DFT results

HSE06 ΔSCF on r2SCAN+rVV10 geometries predicts that a C atom (in C3H9Si; bonded to 3 H and Si; one of 3 alike) of the adsorbed product of the step N-H* + SiMe3(NMe2) → N-SiMe3* + HNMe2 on Si(100)-(2×1), with one NH2 and one H on each dimer, and every NH2 on the same side of the row (coverage 0.85 per nm²) (remark: not checked against measurements; the product may have lower forms) has a C 1s core-level shift (CLS) from the C site with 3 H and one Si as nearest neighbors in an isolated DMATMS molecule of -0.93 eV. ωB97X-D3(BJ) gives gaseous ReCl4⁻ (quintet, anion of: rhenium tetrachloride) a Hirshfeld charge q(Re) of 0.31 e, a charge on each chlorine atom by Hirshfeld partitioning of -0.33 e, a Hirshfeld spin population on the Re atom of 3.40 and a Hirshfeld spin population on each Cl atom of 0.15. BEEF-vdW on rev-vdW-DF2 geometries predicts that an ordered monolayer of the phosphonic acid C8H19O3P (R-PO(OH)2 → RPO3H* + H*, R = octyl, H* on a surface anion) on bare monoclinic HfO2(001) substrate (molecules packed at 2.53 per nm², 2 to a cell) (remark: this kind of calculation missed its lab check; such changes were mostly too negative; protons moved, so the layer isn't quite the equation's product; includes a rearrangement of the surface) has a coating-induced work function change Δφ from the vacuum level shift under flat-band conditions of -1.99 eV. B3LYP-D4/C-PCM gives the aqueous cleavage of the Al-N bond of Al(OH)2(H2O)-NHAl(OH)2(H2O) (a cluster model of AlN) by OH⁻ (3 further explicit waters, etchant at 1 mol/L, hydrolysis) (remark: this method missed its lab check; the metal has fewer neighbors than in many solids, so may react far more easily than its film; the metal may hold too few waters; ωB97M-V's barriers on metals are below measured ones; forms with a further bridge, which can be much lower, were left out) a free energy rise between the two structures that determine the ωB97M-V barrier (25 °C) of 57.6 kJ mol⁻¹. transition-state theory on PBE0-D3(BJ) gives the gas-phase reaction TaF4(NEt2) → TaF4(NHEt) + C2H4 (remark: not checked against measurements) a log10 k_uni (s⁻¹) in the high-pressure limit at 200 °C of -17.8, a log10 k_uni (s⁻¹) in the high-pressure limit at 300 °C of -12.2 and a log10 k_uni (s⁻¹) in the high-pressure limit at 400 °C of -8.3. DFT-HSE06 predicts that a Si DB backed by three Si atoms near the Si(001)/SiO2 interface (0.8 Å deep in Si, measured from interface 2) (remark: one site in one model; one charge is only metastable; this method failed its lab check) has an E(+1/0) − E_V, with E_V of Si of -0.12 eV. transition-state theory on optB88-vdW//r2SCAN+rVV10 gives bis(ethylcyclopentadienyl)ruthenium adsorbed on a full inhibitor layer of bis(dimethylamino)dimethylsilane (bound by SiMe2(NMe2)2 → SiC4H12N* + C2H6N*; 1.3 per nm²) on bare W(110) (1.48 nm² cell, gas at 10 Pa) (remark: not checked against measurements; with estimated vibrations) a log10 θ_mol,eq (fractional, non-reactive) at 250 °C of -6.5. r2SCAN+rVV10 predicts that a 5-layer stack of WSe2 in AbA BcB CbC BcB CaC stacking (sites lettered from the bottom, anions in capitals) (remark: not checked against measurements) has a layer-layer binding energy per vdW interface of 22.21 meV/Å², an electrostatic potential of the top vacuum region relative to the bottom one of -95.6 mV and an out-of-plane dipole moment per unit area P_2D (positive upward) of -0.846 pC/m. DD-r2SCAN predicts that a vacancy of O in cubic Y2O3 (space group Ia-3) (net spin 0 μB at charge 0 and 1 μB at charge -1) (remark: such barriers missed their lab check, and real ones can be far lower) has a classical e⁻ capture barrier (CCD curve crossing, q_initial = 0) of 0.00 eV and an E_b (Marcus), electron capture, q = 0 of 0.00 eV. scalar-relativistic r2SCAN predicts that the Nb + In system (two neutral atoms in free space) (lowest-energy state found, μ > 0 for In(δ+) polarity) has a dipole moment at R = 0.35 Å of -4.65 D, a dipole moment at R = 0.4 Å of 0.22 D, a dipole moment at R = 0.45 Å of -1.51 D, a dipole moment at R = 0.5 Å of -3.70 D, a dipole moment at R = 0.6 Å of -4.35 D and a dipole moment at R = 0.7 Å of -4.73 D. transition-state theory on ωB97M-V//r2SCAN+rVV10 gives trichloro(cyclopentadienyl)hafnium adsorbed on a full inhibitor layer of (dimethylamino)trimethylsilane (bound by SiMe3(NMe2) + H* → SiC3H9* + C2H7N; 2.8 per nm²), less one molecule per cell, on OH-terminated amorphous SiO2 (4.1 OH nm⁻²) (10 Pa gas pressure, 1.45 nm² cell) (remark: not checked against measurements; one patch of a glass that a learned potential made; the slab has a lower form; with estimated vibrations) a log10 θ_mol,eq (fractional, non-reactive) at 250 °C of -6.6. DFT-r2SCAN predicts that AuCd-type MoIr (r²SCAN geometry, b < a < c setting) has a ballistic-limit conductance per cross-sectional area, current crossing the (001) plane of 0.895 ×10¹⁵ S/m², a ballistic-limit conductance per cross-sectional area, current crossing the (100) plane of 1.10 ×10¹⁵ S/m², a ballistic-limit conductance per cross-sectional area, current crossing the (010) plane of 1.14 ×10¹⁵ S/m², a ballistic-limit conductance per cross-sectional area, current crossing the (110) plane of 1.18 ×10¹⁵ S/m², a ballistic-limit conductance per cross-sectional area, current crossing the (101) plane of 1.05 ×10¹⁵ S/m² and a ballistic-limit conductance per cross-sectional area, current crossing the (011) plane of 1.11 ×10¹⁵ S/m². DFT-r2SCAN gives an In atom (bonded to 6 O; 3.93 Å from the defect) at interstitial H (charge +1; as a hydroxyl; nearest metals In at 2.6 Å, In at 2.7 Å, In at 2.7 Å, Zn at 2.8 Å and Ga at 3.2 Å) in amorphous In-Ga-Zn oxide (In:Ga:Zn = 2:1:1) (remark: such values missed their lab check, which had only other elements; a learned potential made the glass) a C_Q (e²qQ/h) of ¹¹⁵In of 201 MHz and a quadrupole asymmetry parameter η of 0.71. PBE0-D3(BJ)//ωB97X-D3(BJ) predicts that dissociative electron attachment to gas-phase PbH4 yielding H⁻ and PbH3 (remark: not checked against measurements) has a thermochemical threshold E_th(0 K) of 2.16 eV. DFT (LDA) gives tetragonal (P42/nmc) ZrO2 with Mg on 3.12% of the cation sites and compensating vacancies on 1.56% of the O sites (clamped to the polar phase's (111) plane at +2% biaxial strain, in its own lowest orientation, one quasi-random Zr31MgO63 cell) (remark: not checked against measurements; the tetragonal cell is distorted, and is tetragonal only on average) an average high-frequency dielectric constant ε_∞ of 5.43. DFT-r2SCAN predicts that the Ta interstitial (Ta_i) in 4H-carborundum (overall spin moment 0 μB when the defect charge is +3, 1 μB when it is +2) (remark: this method missed its lab check) has a transition level ε(3+/2+) measured from the VBM of 0.67 eV and a transition level ε(3+/2+) measured down from the CBM of 1.94 eV. rev-vdW-DF2//r2SCAN+rVV10 predicts that the reaction SiH2Cl* → SiH* + HCl(g) (elimination from an adsorbed fragment; the group's Cl leaves with one of its own H atoms) at two bonded surface atoms (Ge-SiH2Cl and Ge-H) on otherwise H-covered Si(110) (1.25 nm² cell) (remark: not checked against measurements) has an activation energy of 2.47 eV, an energy barrier of the reverse surface reaction, from adsorbed products of 0.08 eV and an overall activation energy, largest rise from any state to a later one, with desorption included of 2.66 eV. LAK on r2SCAN geometries predicts that an O atom (bonded to 2 In and 1 Ga; 2.55 Å from the defect) at an O vacancy (charge +2; the missing O was bonded to 2 In and 1 Ga; nearest metals In at 2.2 Å, Ga at 2.3 Å, Zn at 2.8 Å and In at 3.3 Å) in low-density amorphous structure of InGaZnO4 at 4.75 grams per cubic centimetre (remark: such values missed their lab check; a learned potential made the glass; includes a lasting rearrangement of the glass) has a ¹⁷O quadrupole coupling C_Q (eQV_zz/h) of 5.85 MHz. ωB97M(2)//PBE0-D3(BJ) predicts that the gas-phase reaction Ta(OMe)5 → Ta(OMe)4 + OMe (remark: not checked against measurements) has a ΔH_diss(298 K) of the bond of 433.9 kJ mol⁻¹. r2SCAN+rVV10 gives antipolar orthorhombic Pbca HfO2 with cation fractions of 12.5% scandium and 12.5% tantalum (σ = 0, single SQS configuration, Hf24Sc4Ta4O64) an effective CN of O of 3.4 and an average bond length of O of 2.118 angstrom. BEEF-vdW on rescaled rev-vdW-DF2 geometries predicts that O_ad on the (111) face of Pd (O at 1.7 at./nm², strongest binding site) (remark: the same calculation in rev-vdW-DF2 missed its lab check on pure metals) has an adsorption energy of O relative to H2O(g) − H2(g) (negative = exothermic) of 1.15 eV. LDA on r2SCAN+rVV10 geometries predicts that a freestanding (111)-oriented ZrO2 thin film 5 cation layers thick, cut from the ferroelectric orthorhombic Pca2_1 phase (polar axis along c, 1 HCl adsorbed on each surface per 46 Å² cell) (remark: not checked against measurements; it may have no barrier to the lower form; sensitive to the arrangement of H; only metastable) has an E_vac(P+ face) − E_vac(P− face) of -2.31 eV. DFT-PBEsol gives polar o-HfO2 with 3.12% of the cations replaced by Mg and 1.56% of the O sites left vacant as compensation ((111) film with ε_xx = ε_yy = +3% in the film plane, one quasirandom Hf31MgO63 supercell, monodomain, index 1 for the long axis, index 3 for the polarization direction relative to fluorite) (remark: not checked against measurements) a stiffness coefficient C44 of 66 GPa, a stiffness coefficient C55 of 37 GPa and a stiffness coefficient C66 of 84 GPa. r2SCAN+rVV10 gives the reaction Si-CH3 + H2 → Si-H + CH4 of one molecule with one Si-CH3 bond in methylated silica glass (SiCOH) with equal numbers of methyl groups and Si atoms (simulation cell Si22C22O33H66) (at one 1.86 Å bond picked for a low transition state, with the attacked Si bonded to 2 O and 2 C, and the leaving C to 3 H and 1 Si at angles of 110°, 111° and 112° to the bond, before the molecule comes) (remark: the glass is a bond-switching model) a net atomic charge on the attacked Si (Bader) of 3.04 e and an AIM charge on the departing carbon atom of -0.75 e. a collision-limit estimate on r2SCAN-D4//PBE0-D3(BJ) gives the gas-phase reaction Cu(thd)2 → Cu(thd) + thd (thd: 2,2,6,6-tetramethyl-3,5-heptanedionato) (remark: not checked against measurements) an upper-bound log10 k(p→∞) at 200 °C, with k in s⁻¹ of -16.8, an upper-bound log10 k(p→∞) at 300 °C, with k in s⁻¹ of -10.0 and an upper-bound log10 k(p→∞) at 400 °C, with k in s⁻¹ of -5.3. scalar-relativistic r2SCAN gives the Cu + Se system (two neutral atoms in free space) (lowest-lying state found, unrestricted orbitals) a ⟨S²⟩ at 0.6 Å of 0.75, a ⟨S²⟩ at 0.7 Å of 0.76, a ⟨S²⟩ at 0.8 Å of 0.76, a ⟨S²⟩ at 0.9 Å of 0.76, a ⟨S²⟩ at 1 Å of 0.76 and a ⟨S²⟩ at 1.1 Å of 0.76. ωB97X-D3(BJ) predicts that gaseous Co(CO) (name: carbonylcobalt) has a Hirshfeld charge q(Co) of 0.10 e, a q_Hirshfeld(CO) of -0.10 e, a Hirshfeld spin population on the Co atom of 1.14 and a Hirshfeld spin population on the carbonyl ligand of -0.14. ωB97M(2)//PBE0-D3(BJ) gives the gas-phase reaction GaHI2 → GaI2 + H (remark: not checked against measurements) a ΔH_diss(298 K) of the bond of 305.1 kJ mol⁻¹. DFT-r2SCAN gives the Ti_Cu + C_i defect complex in Cu (copper) (space group No. 225) (108-site supercell, pair separation 1.93 Å, 4 common host neighbors, C coordinated by 5 Cu) a d_min(C-Cu) of 1.91 angstrom. optB88-vdW on rev-vdW-DF2 geometries gives an ordered monolayer of the phosphonic acid C4H11O3P (R-PO(OH)2 → RPO3* + H2, R = butyl) on bare Co(0001) (3.81 molecules per nm², 1 per cell) (remark: not checked against measurements; uncertain by about 0.2 μB) a change in spin moment of the ferromagnetic slab upon adsorption of 0.2 μB per molecule. ωB97M-V/C-PCM//B3LYP-D4 gives the aqueous oxidation of the Si-Si bond of SiH2(OH)-SiH(SiH3)2 (a cluster model of silicon) by H2O2 (3 further explicit waters, etchant at 1 mol/L, multistep oxidation) (remark: this method missed its lab check) a ΔG‡ at 25 °C (maximum rise in G from the reactants or any prior minimum) of 90.8 kJ mol⁻¹ and a base-10 logarithm of the per-bond Eyring rate in s⁻¹ at 25 °C and an etchant concentration of 1 mol L⁻¹ of -3.1. r2SCAN+rVV10 gives polar o-ZrO2 with 18.8% of the cations replaced by Lu and 4.69% of the O sites left vacant as compensation (zero external stress, one Zr26Lu6O61 SQS supercell, one domain, index 1 for the long axis and 3 for the polar axis, pointing along P relative to fluorite) (remark: not checked against measurements; the polar phase is strongly distorted; functionals disagree widely) an e33 of -0.05 C m⁻².